Calculated properties

Calculations on rhombohedral Cd₂Fe₃Si (R-3m, No. 166) with WC yield a magnetic moment of 1.02 Bohr magnetons per atom.

In experiments on ScCo2Sn (Fm-3m), the saturation moment per atom is 0.255 μB (at 4.2 or 5 K). With hybrid DFT (HSE06), we obtain for L21 ScCo₂Sn a magnetic moment of 0.75 Bohr magnetons per atom.

With Tersoff (force field), we obtain for rhombohedral GeSi₃ (R-3, No. 148) (+0.5% uniaxial strain parallel to [0001]) an atomic volume of 19.0 Å^3/atom.

With HISS, we obtain for monoclinic BaSrTa₄O₁₂ (P2/m, No. 10) a bulk modulus B_0 of 140 GPa.

Calculations on tetragonal double perovskite Sr₂ZnWO₆ with DFT (LDA) yield a ΔH_f of -2.84 eV/atom.

Calculations on triclinic AsPO₂F₆ (P-1, No. 2) with SevenNet-l3i5+D3(BJ) (machine-learned potential) yield a VRH shear modulus G of 5.65 GPa, a VRH Young's modulus of 14.49 GPa and a Poisson's ratio (Hill) of 0.282.

Calculations on cubic Nb₃Ni (Pm-3n, No. 223) with DFT (r2SCAN) yield a density of states within about 0.2 eV of the Fermi energy of 1.067 states/eV per atom.

With DFT-PBEsol, we obtain for orthorhombic GaAl₂N₃ (Imm2, No. 44) a bulk modulus B_0 of 197 GPa.